When tricarbonyl(trimethylenemethane)ruthenium adsorbed on a full inhibitor layer of acetylacetone (enol) (bound by Hacac → C5H7O2* + ½ H2; 2.7 per nm²), less one molecule per cell, on clean Cu(111) (1.48 nm² of surface per supercell) is calculated with transition-state theory on r²SCAN+rVV10 (remark: not checked against measurements; the inhibitors move aside, over an unknown barrier; with estimated vibrations), the base-10 logarithm of the Arrhenius A factor for non-dissociative desorption in s⁻¹ at 250 °C is 18.1, the 150 °C rate constant for desorption as the intact molecule, as log10(k/s⁻¹) is 5.1, the 250 °C rate constant for desorption as the intact molecule, as log10(k/s⁻¹) is 7.6 and the 350 °C rate constant for desorption as the intact molecule, as log10(k/s⁻¹) is 9.2. When isopropoxodimethylaluminium adsorbed on a full inhibitor layer of bis(dimethylamino)dimethylsilane (bound by SiMe2(NMe2)2 + H* → SiC4H12N* + C2H7N; 2.1 per nm²) on amorphous SiO2 surface bearing 4.1 OH groups per nm² (1.45 nm² of surface per supercell) is calculated with transition-state theory on r²SCAN+rVV10 (remark: not checked against measurements; one patch of a glass that a learned potential made; the slab has a lower form; with estimated vibrations), the base-10 logarithm of the Arrhenius A factor for non-dissociative desorption in s⁻¹ at 250 °C is 21.0.